monoclinic Nb5S2Se2 in C2/m, #12, (001) surface plane, 6.9 Å film
functional: WC
electronic density of states near the Fermi level (within about 0.2 eV): 0.676 states/eV per atom

rhombohedral C2SiTa in R3m, #160, (11-20) surface plane, 4.8 Å film
functional: GGA-PBE
electronic density of states near the Fermi level (within about 0.2 eV): 0.294 states/eV per atom

AuBiAsBr in R3m, sheet, 2 layers
functional: revPBE+D3(BJ)
electronic density of states near the Fermi level (within about 0.2 eV): 0.147 states/eV per atom

rock-salt zirconium nitride in Fm-3m, #225
functional: GGA-PBE
electronic density of states near the Fermi level (within about 0.2 eV): 0.322 states/eV per atom
Fermi-surface average of v_F: 10.50 10⁵ m/s

monoclinic Ge2Si4W3 in C2/m, #12, (100) surface plane, 17.9 Å film
functional: RPBE
electronic density of states near the Fermi level (within about 0.2 eV): 0.271 states/eV per atom

trigonal MoN2Ti in P-3m1, #164, (10-10) surface plane, 5.0 Å film
functional: GGA-PBE
electronic density of states near the Fermi level (within about 0.2 eV): 0.523 states/eV per atom

rhombohedral CMgPbSe in R3m, #160
functional: GGA-PBE
electronic density of states near the Fermi level (within about 0.2 eV): 0.243 states/eV per atom
Fermi-surface average of v_F: 2.626 10⁵ m/s

tetragonal TiSb2 (titanium diantimonide) in I4/mcm, #140
functional: LDA
remark: doubtful
electronic density of states near the Fermi level (within about 0.2 eV): 0.272 states/eV per atom

orthorhombic Ga (gallium) in Cmce, #64, (010) surface plane, 19.1 Å film
functional: GGA-PBEsol
electronic density of states near the Fermi level (within about 0.2 eV): 0.433 states/eV per atom

L11 NiCu in R-3m, (11-20) surface, 3.7 Å film
functional: BLYP
electronic density of states near the Fermi level (within about 0.2 eV): 0.979 states/eV per atom
spin polarisation in the vicinity of the Fermi level: -48.63 %
largest local magnetic moment (spin contribution): 0.577 Bohr magnetons

NiAl2 in Immm
functional: GGA-PBE
electronic density of states near the Fermi level (within about 0.2 eV): 0.266 states/eV per atom
Fermi-surface average of v_F: 7.721 10⁵ m/s

TiW6 in C2/m, (110) surface, 4.3 Å film
functional: GGA-PBEsol
electronic density of states near the Fermi level (within about 0.2 eV): 1.063 states/eV per atom

orthorhombic HfGe2 (hafnium digermanide) in Cmcm, #63, (010) surface plane, 22.1 Å film
functional: GGA-PBEsol
electronic density of states near the Fermi level (within about 0.2 eV): 0.293 states/eV per atom

WCo in P-6m2
functional: GGA-PBE
electronic density of states near the Fermi level (within about 0.2 eV): 1.011 states/eV per atom
spin polarisation in the vicinity of the Fermi level: -16.76 %
largest local magnetic moment (spin contribution): 0.599 Bohr magnetons

cubic InPd3 in Pm-3m, #221
functional: LDA
electronic density of states near the Fermi level (within about 0.2 eV): 0.783 states/eV per atom
Fermi-surface average of v_F: 3.648 10⁵ m/s

CaSi, (001) film, about 10 Å thick, with Sr for the outermost Ca
functional: GGA-PBEsol
remark: doubtful
electronic density of states near the Fermi level (within about 0.2 eV): 0.263 states/eV per atom

AlMg, slab model of the (11-20) surface, about 9 Å thick ({110} on the underlying cubic axes), with Zn for the outermost Mg
functional: LDA
remark: doubtful
electronic density of states near the Fermi level (within about 0.2 eV): 0.393 states/eV per atom

HfTa2NbC4 in C2/m, (010) surface, 4.8 Å film
functional: r²SCAN
electronic density of states near the Fermi level (within about 0.2 eV): 0.455 states/eV per atom

rhombohedral Co3Ta in R-3m, #166, (0001) surface plane, 10.3 Å film
functional: r²SCAN
electronic density of states near the Fermi level (within about 0.2 eV): 0.469 states/eV per atom
spin polarisation in the vicinity of the Fermi level: -78.73 %
largest local magnetic moment (spin contribution): 1.331 Bohr magnetons

NiCu4Al5 in Cm
functional: GGA-PBEsol
electronic density of states near the Fermi level (within about 0.2 eV): 0.239 states/eV per atom

tetragonal Ge2Mn2Th in I4/mmm, #139, (100) surface plane, 6.0 Å film
functional: GGA-PBEsol
electronic density of states near the Fermi level (within about 0.2 eV): 0.965 states/eV per atom
spin polarisation in the vicinity of the Fermi level: -13.19 %
largest local magnetic moment (spin contribution): 2.578 Bohr magnetons

HfZr2CN2 in Imm2, (010) surface, 4.6 Å film
functional: GGA-PBE
electronic density of states near the Fermi level (within about 0.2 eV): 0.464 states/eV per atom

YMnSi in P4/nmm, (100) surface, 3.9 Å film
functional: GGA-PBEsol
remark: doubtful
electronic density of states near the Fermi level (within about 0.2 eV): 0.544 states/eV per atom
spin polarisation in the vicinity of the Fermi level: -29.44 %

Al (aluminum), slab model of the (111) surface, about 12 Å thick
functional: LDA
remark: doubtful: the k-mesh, or the interpolation on it, may be too coarse
electronic density of states near the Fermi level (within about 0.2 eV): 0.462 states/eV per atom